Calculated properties

formula & case & method & remark & result \\
\hline
sphalerite zinc monoselenide & Se$_\text{i}$ defect, charge 0, atom: Zn with 4 Se at 2.42 to 2.49 Å, 2.5 Å from the defect & DFT (r2SCAN) & - & ground-state Bader charge of Zn 0.82 e; Bader charge difference Δq of Zn (defective minus pristine crystal) 0.02 e \\
hydroxylated wurtzite ZnO(0001) (5.6 bridging OH/nm²) & surface Zn atom (bonded to 4 O; 1.3 Å below the adsorbate-free surface's top heavy atom; one of 4 alike) beside intact adsorbed HfCp(NMe2)3, coverage 0.92 per nm² & r²SCAN on r²SCAN+rVV10 geometries & the slab has an unscreened polarization field; partly dissociated, with a bond stretched by over 18%; a bond of the surface opens; less sure, as electrons probably drifted into a level that the hole pulls down & final-state Bader charge of Zn, including the core-hole charge 1.84 e \\
zinc-blende ZnS & V$_\text{S}$ defect, charge 0 & DFT (r2SCAN) & the vacancy's electrons may be shared out unevenly & Zn Bader charge (mean of 3 atoms, 1.8 Å from defect centre) 0.64 e; q$_{Bader}$(Zn) for one atom 2.7 Å from the defect center 0.89 e; S Bader charge (mean of 6 atoms, 3.6 Å from defect centre) -0.94 e; S Bader charge (mean of 6 atoms, 3.8 Å from defect centre) -0.94 e \\